Computed values

Crystal & Symmetry & Case & Functional & Result \\
\hline
InPd$_{2}$S$_{3}$ & P-3m1 & - & r²SCAN & quadrupole coupling size (S) 4.51 MHz; highest NQR line (S) 2.55 MHz \\
La$_{2}$PdRu & P4/mmm & - & r²SCAN & nearest neighbours (La–Ru) 3.07 Å; nearest neighbours (La–Pd) 3.18 Å \\
CaCuSr$_{3}$ & P2$_{1}$/m & - & r²SCAN & plasma frequency 2.08 eV; rms Fermi velocity 3.18 ×10⁵ m/s; resistivity times mean free path 39.8 ×10⁻¹⁶ Ω m²; lowest plasma frequency 1.92 eV; highest plasma frequency 2.30 eV; resistivity times mean free path along best axis 35.1 ×10⁻¹⁶ Ω m² \\
Sc8CAs3Te4 & R-3m & - & r²SCAN & interband ε2 (3 eV) 11; interband ε2 (5 eV) 9.3 \\
Ag$_{2}$Al$_{7}$Zr$_{3}$ & R-3m & - & r²SCAN & mean Bader basin volume (Zr) 17.3 Å³; mean Bader basin volume (Ag) 23.7 Å³; mean Bader basin volume (Al) 15.7 Å³ \\
Ga$_{2}$SZr$_{4}$ & C2/m & - & r²SCAN & shear modulus 57.4 GPa; Young's modulus 149 GPa; Poisson ratio 0.30; density 6.52 g/cm³; hydrostatic bulk modulus 121 GPa; universal anisotropy index 2.7 \\
FeRh$_{2}$V & P4/mmm & - & r²SCAN & field gradient Vzz (Rh) -5.00 ×10²¹ V/m²; field gradient's asymmetry (Rh) 0.81 \\
ScRhSn & P63/mmc & 119Sn Mössbauer spectrum & r²SCAN & isomer shift against CaSnO3 or SnO2 (Sn) 1.60 mm/s; quadrupole splitting (Sn) -2.16 mm/s; field gradient Vzz (Sn) 26.0 ×10²¹ V/m²; field gradient's asymmetry (Sn) 0.00 \\
LaPbH & Cmcm & - & r²SCAN & volume 22.2 Å³ per atom \\
Ca2Bi2O2Se3 & C2/m & - & r2SCAN shifted to the HSE06 gap with spin–orbit coupling & refractive index at long wavelengths 3.36; electronic permittivity 11.3; refractive index at 589 nm 4.40; birefringence at long wavelengths 1.337; birefringence at 589 nm 2.532; onset of direct absorption at 1 per μm 1.08 eV \\
Al$_{2}$Si$_{2}$Sr & P-3m1 & - & r²SCAN & absorption of a small sphere in water (400 to 700 nm) 5.8 μm²/μm³; absorption of a small sphere in water (700 to 1350 nm) 1.4 μm²/μm³ \\
CsNaPdH2 & I4mm & - & r2SCAN with spin–orbit coupling & r2SCAN gap with the coupling 0.60 eV \\
C$_{5}$H$_{10}$N$_{7}$NaO$_{2}$ & P-1 & - & r2SCAN+rVV10 & hole mass (at 13° from c) 3.5 m_e; hole mass (at 8° from the normal to the bc plane) 7.1 m_e; hole mass (at 15° from the normal to the ac plane) 23 m_e \\
AlCaGe$_{2}$Pd & I-4m2 & - & r²SCAN & states at the Fermi level per eV per atom of its element (Ca 3d) 0.18; states at the Fermi level per eV per atom of its element (Pd 4d) 0.18; states at the Fermi level per eV per atom of its element (Al 3p) 0.074; states at the Fermi level per eV per atom of its element (Ge 4s) 0.027; states at the Fermi level per eV per atom of its element (Ge 4p) 0.23 \\
BaCu6P2 & P4/mmm & - & r²SCAN & unscreened plasma energy of free electrons 4.50 eV; least unscreened plasma energy over polarisations 3.82 eV; lowest plasmon 12.77 eV; sunlight absorbed by an opaque piece 50 %; daylight through a 10 nm film 37 %; width of hyperbolic range 0.00 eV \\
Y2CuB4O10 & P21/c & - & r2SCAN+U & volume 9.1 Å³ per atom \\